Computed values

* RbSnTe2 (No. 140): r2SCAN+rVV10 magnetic moment per atom 0.0 μB per atom
* rhombohedral Sb2Te3: optB86b-vdW calculated density 6.38 g/cc, ΔE vs. competing phases -31 meV atom⁻¹, Fermi-level density of states 0.00 per eV per atom; vs measured: density 6.57 g/cm³
* ordered Mg0.25Cd0.75Te (No. 215): DD-r2SCANH with spin-orbit coupling theoretical Eg 2.1 eV
* Na6SrBr8 (No. 225): r2SCAN+rVV10 rigidity modulus 12 GPa, elastic modulus (E) 30 GPa
* HfTa2C2 (No. 71): r²SCAN calculated density 13.70 g/cc, ΔE vs. competing phases 86 meV atom⁻¹, cohesive energy of the solid 8.27 eV/atom, Fermi-level density of states 0.28 per eV per atom
* AgCd2AlTe4 (I-4): HSE06 theoretical Eg 1.7 eV
* Ag2Mo2O7 (P-1): r²SCAN bulk modulus K 62 GPa
* RhAl31Bi16Sb16 (No. 5): r2SCAN+rVV10 bulk modulus K 52 GPa
* ZrFeAl (No. 63): r²SCAN (remark: the magnetic order is undecided) highest magnetic moment on any atom 2.50 μ_B, saturation magnetisation μ_0M_s 0.00 T, absolute value of the spin polarization at EF 0.00 %, min(E_non-FM) − EFM -3 meV per magnetic atom
* LaAsTe (Pnma): r2SCANh theoretical Eg 0.6 eV
* Zn3MoN4 (010) (No. 31): the study of adsorption in HSE06+D4 (starting from r2SCAN's structures) ΔE_ads of O (HSE06-D4) 2.31 eV, ΔE_ads of S (HSE06-D4) 0.18 eV, E_ads(O) − E_ads(S) (HSE06+D4) 2.134 eV
* Ta3O6N (No. 8): r²SCAN mean atomic volume 14 Å³/atom